the reaction Mo(CH3)Cl3* + H* → MoCl3* + CH4* on Mo(110) by optB88-vdW//rev-vdW-DF2 (remark: the same calculation in rev-vdW-DF2 missed its lab check; a bond is so stretched that an adsorbate may be little more than its pieces; probably too high; only an estimate, as no saddle converged; further bonds break past the saddle) -> activation barrier from the separately adsorbed reactants 1.25 eV
the reaction RuCp2* + H* → Ru(Cp)* + CpH* on Ru(10-11) by optB88-vdW//rev-vdW-DF2 (remark: the same calculation in rev-vdW-DF2 missed its lab check; the path may rise further; a lower path, on which other bonds change too, may exist; only an estimate, as no saddle converged) -> activation barrier from the separately adsorbed reactants 1.59 eV